First-principles data

orthorhombic ordered Ge₀.₅Si₀.₅O₂ in Cmmm, +1% strain applied along the [001] axis by PET-OMat-S (machine-learned potential) → strain energy Es 1.286 meV/atom, stress along the uniaxial loading direction (positive for tension) 4.542 GPa
cubic AuPt in Pm3̄m by EAM (force field) → incompressibility 226 GPa
simple cubic elemental silicon by GGA-PBEsol (remark: doubtful) → density of states within about 0.4 eV of the Fermi energy 0.436 states/eV per atom
hexagonal copper indium disulfide in P6₃/mmc by GGA-PBE → incompressibility 57 GPa; vs experiment: CuInS2 (chalcopyrite, I-42d): bulk modulus = 71.1 GPa
trigonal ordered ScTe₀.₅Se₀.₅ in P3m1, ε_biax = -1.6% in the (0001) plane by PBE+D3(BJ) → V/N 23.4 A^3/atom
cubic OsMgSr₂O₆ in Fm3̄m by r²SCAN (remark: doubtful: it includes the strain energy of another functional's geometry) → E_f -2.48 eV atom⁻¹
rhombohedral ordered Sn₀.₅Ge₂.₅N₄ in R3̄m by rev-vdW-DF2 (remark: doubtful) → directionally averaged hole effective mass (harmonic mean) 0.848 m_e
orthorhombic Ti₂CaBaO₆ in Amm2, ε_biax = -1% in the (001) plane by GGA-PBE → static dielectric constant 100.8
rhombohedral PbMnSTe in R3m by GGA-PBEsol (remark: not the ground state) → largest single-site spin moment (m_max) 4.212 Bohr magnetons
orthorhombic ordered MoSe₁.₅Te₀.₅ in Pmn2₁ by PBE+D3(BJ) (remark: doubtful) → electron band mass 0.50 m_e
AuCu3-type Sn₃Th by optB86b-vdW → lowest optical-branch frequency at the BZ center (negative for an imaginary mode) 76.76 cm^-1
Mn2VSbTe5, sheet, +2% biaxial strain in its plane by GGA-PBEsol → calculated band-gap energy 0.00 eV
orthorhombic ordered Cd₀.₅Zn₀.₅Te in Pmm2, ε_biax = +1.5% in the (001) plane by PET-MAD-S 1.6 (machine-learned potential) → strain energy Es 2.196 meV/atom, mean in-plane stress σ∥ (positive = tensile) 0.715 GPa
In2O3 in C2/m by GGA-PBE → density ρ 6.693 g/cc, mean nearest-neighbour distance 2.111 Å, lattice parameter along the a axis 12.33 Å, cell parameter along the b axis 3.364 Å, cell parameter along the c axis 6.917 Å, conventional unit-cell parameter β 106.2 deg; vs experiment: In2O3 (cubic, Ia-3): density = 7.18 g/cm³ (298 K)
anatase titanium(IV) oxide, ε_biax = +2% in the (001) plane by GGA-PBEsol → calculated lowest direct band-gap energy E_dir 2.311 eV; vs experiment: unstrained TiO2 (anatase, I41/amd): smallest direct gap = 3.5 eV
WMoN2 in P3m1, -3% biaxial strain in the (0001) plane by PET-OMat-S (machine-learned potential) → V/N 9.8 A^3/atom
tetragonal ordered SnS₀.₅Se₀.₅ in P4/mmm, -0.8% strain applied along the [100] axis by GGA-PBEsol (remark: without LO-TO splitting) → maximum zone-center phonon frequency (no LO-TO splitting) 98 cm^-1
monoclinic Mo₄TaTi in P2/m, ε_biax = +0.75% in the (001) plane by revPBE → density of states within about 0.2 eV of the Fermi energy 0.794 states/eV per atom
hexagonal indium mononitride in P6̄m2 by GGA-PBEsol → calculated band-gap energy 0.00 eV; vs experiment: InN (wurtzite, P63mc): band gap = 0.69 eV (298 K)
Cd₂Mg₂I₅Cl₃, 2D sheet by GGA-PBEsol → lattice parameter along the a axis 7.934 Å, cell parameter along the b axis 13.97 Å, mean nearest-neighbour distance 2.732 Å, distance between the outermost atomic planes 3.560 Å, shortest bond length from Cd to its first coordination sphere 2.754 Å, distance from Cd to its farthest first-shell neighbor 2.917 Å
trigonal AlGaInP₃ in P3m1 by GW (G₀W₀@PBEsol) → calculated band-gap energy 1.66 eV
tetragonal ordered ZnS₀.₅Se₀.₅ in P4̄m2 by WC → calculated lowest direct band-gap energy E_dir 1.308 eV
BaSrZr2O6 in P4/mmm, +2.4% uniaxial strain along [001] by GGA-PBEsol → electron band mass 0.49 m_e
rhombohedral YSc₂ in R3̄m by GGA-PBEsol → V/N 25.8 A^3/atom